Simulation summary

Crystal  System  Functional  Remark  Result
aqueous Si(GeH3)(OH)F-GeH3 + HF reaction (Si–Ge cleavage, SiGe cluster model)  3 further explicit waters, etchant at 1 mol/L, associative path  PBE0-D3(BJ)/SMD//B3LYP-D4  this method missed its lab check; in ωB97M-V/SMD it lies below a neighboring minimum, so is no barrier from that side  ΔG(TS3, 2 H transfers) vs. separated reactants at 25 °C 36.5 kJ/mol
the aqueous cleavage of the Si-H bond of SiH(CH3)2-H (a cluster model of hydrogen-rich SiC or SiCO) by OH⁻  3 further explicit waters, etchant at 1 mol/L, associative path  DLPNO-CCSD(T)/CBS//B3LYP-D4 plus ωB97M-V/SMD solvation  this method missed its lab check; in ωB97M-V/SMD it lies below a neighboring minimum, so is no barrier from that side  free energy of the H-transfer transition state TS3 relative to the isolated reactants at 25 °C 43.0 kJ/mol